We ran HSE06 (partly with r²SCAN force constants) + T-matrix and Boltzmann transport on a substitutional Cr impurity at the Sn site in rutile SnO₂ [P4₂/mnm] (neutral, 2 unpaired electrons, 1e20 defects/cm³) (remark: the same calculation in r2SCAN missed its lab check; leaves out scattering by the defect's spin or reorientation) and found that its κL (⊥ c, 300 K) is 35.2 W/(m·K) and its lattice thermal conductivity along the c axis at 300 K is 50.2 W/(m·K).
When Ga on Be's site in wurtzite BeO [P63mc] (charge -1, no free-carrier scattering, 1e20 defects/cm³, averaged over directions) is calculated with r²SCAN + T-matrix and Boltzmann transport (remark: this method missed its lab check on dopants that give free carriers; the defect's scattering is probably a little low), the lattice thermal conductivity κL at 300 K including only the force-constant perturbation of the defect is 127 W/(m·K).
We ran HSE06 (partly with r²SCAN force constants) + T-matrix and Boltzmann transport on As on O's site in α-Ga2O3 [R-3c] (charge +5, As relaxed off the site, like an interstitial beside a vacancy, no free-carrier scattering, 1e20 defects/cm³, averaged over directions) (remark: the same calculation in r2SCAN missed its lab check on dopants that give free carriers; rough, as a distortion around the defect is nearly unstable) and found that its lattice thermal conductivity at 300 K with defect scattering from the mass difference only is 14.3 W/(m·K).
We ran r²SCAN + T-matrix and Boltzmann transport on a substitutional Cu impurity at the Zn site in ZnO (charge +1, 2 unpaired electrons, no free-carrier scattering, 1e20 defects/cm³) (remark: this method missed its lab check on dopants that give free carriers; the defect's scattering is probably a little low; leaves out scattering by the defect's spin or reorientation; the change in the bonds probably reaches beyond the atoms calculated; sensitive to a small gap between the defect's levels) and found that its κL (⊥ c, 300 K) is 37.3 W/(m·K) and its lattice thermal conductivity along the c axis at 300 K is 43.4 W/(m·K).
We ran HSE06 (partly with r²SCAN force constants) + T-matrix and Boltzmann transport on Ta on In's site in wurtzite InN [P63mc] (charge +2, no free-carrier scattering, 1e20 defects/cm³, averaged over directions) (remark: the same calculation in r2SCAN missed its lab check on dopants that give free carriers; from a small supercell, whose images affect the defect strongly) and found that its lattice thermal conductivity at 300 K with defect scattering from the mass difference only is 90.9 W/(m·K).
We ran HSE06 (partly with r²SCAN force constants) + T-matrix and Boltzmann transport on As at an interstitial site in 4H-SiC (4H polytype, charge +5, no free-carrier scattering, 1e20 defects/cm³) (remark: the same calculation in r2SCAN missed its lab check on dopants that give free carriers; the defect's scattering is probably a little low; from a small supercell, whose images affect the defect strongly) and found that its κL (⊥ c, 300 K) is 181 W/(m·K) and its lattice thermal conductivity along the c axis at 300 K is 164 W/(m·K).
We ran r²SCAN + T-matrix and Boltzmann transport on a substitutional As impurity at the In site in rhombohedral ZnInGaO₄ [R3m] (ordered model, charge +2, no free-carrier scattering, 1e20 defects/cm³) (remark: this method missed its lab check on dopants that give free carriers; the defect's scattering is probably a little low; the real, disordered material conducts heat much less well) and found that its lattice thermal conductivity along the c axis at 300 K is 15.2 W/(m·K).
We ran HSE06 (partly with r²SCAN force constants) + T-matrix and Boltzmann transport on Mg at an interstitial site in zinc-blende AlP [F4̄3m] (charge +2, no free-carrier scattering) (remark: the same calculation in r2SCAN missed its lab check on dopants that give free carriers; the defect's scattering is probably a little low) and found that its lattice contribution to the thermal conductivity at 300 K with 1 × 10¹⁷ defects per cm³ is 105 W/(m·K), its phonon thermal conductivity at 300 K and a defect density of 1 × 10¹⁸ cm⁻³ is 104 W/(m·K), its lattice heat conductivity for 1 × 10¹⁹ defects per cubic centimeter at 300 K is 95.6 W/(m·K), its κph (T = 300 K, N_def = 1 × 10²⁰ cm⁻³) is 63.3 W/(m·K) and its κ_lat(300 K) at a defect concentration of 1×10²¹ cm⁻³ is 28.6 W/(m·K).
We ran HSE06 (partly with r²SCAN force constants) + T-matrix and Boltzmann transport on Ca on In's site in bixbyite In2O3 [Ia-3] (C2-symmetric In site, charge +1, no free-carrier scattering, 1e20 defects/cm³) (remark: the same calculation in r2SCAN missed its lab check on dopants that give free carriers; the defect's scattering is probably a little low) and found that its lattice thermal conductivity κL at 300 K including only the force-constant perturbation of the defect is 11.0 W/(m·K).
We ran r²SCAN + T-matrix and Boltzmann transport on Cu at an interstitial site in α-Al₂O₃ [R3̄c] (charge +2, 1 unpaired electron, no free-carrier scattering, 1e20 defects/cm³, averaged over directions) (remark: this method missed its lab check on dopants that give free carriers; the defect's scattering is probably a little low; leaves out scattering by the defect's spin or reorientation) and found that its κph at 300 K for a 20 nm phonon-boundary scattering length is 9.94 W/(m·K), its κph at 300 K for a 100 nm phonon-boundary scattering length is 14.4 W/(m·K) and its κph at 300 K for a 1000 nm phonon-boundary scattering length is 19.4 W/(m·K).
We ran PBEsol (partly with r²SCAN force constants) + T-matrix and Boltzmann transport on a substitutional Cl impurity at the Sb site in AlSb (neutral, Cl relaxed off the site, like an interstitial beside a vacancy, 1e20 defects/cm³) (remark: the same calculation in r2SCAN missed its lab check; rough, as a distortion around the defect is nearly unstable) and found that its κph at 300 K for a 20 nm phonon-boundary scattering length is 3.04 W/(m·K), its κph at 300 K for a 100 nm phonon-boundary scattering length is 5.06 W/(m·K) and its κph at 300 K for a 1000 nm phonon-boundary scattering length is 7.98 W/(m·K).
We ran PBEsol (partly with r²SCAN force constants) + T-matrix and Boltzmann transport on a substitutional Mo impurity at the Al site in AlN (charge -1, 4 unpaired electrons, no free-carrier scattering, 1e20 defects/cm³) (remark: the same calculation in r2SCAN missed its lab check on dopants that give free carriers; the defect's scattering is probably a little low; leaves out scattering by the defect's spin or reorientation; rough, as an atom is too loosely held to be harmonic; rough, as its distortion may be an artifact of one k-point) and found that its κL (⊥ c, 300 K) is 93.1 W/(m·K) and its lattice thermal conductivity along the c axis at 300 K is 101 W/(m·K).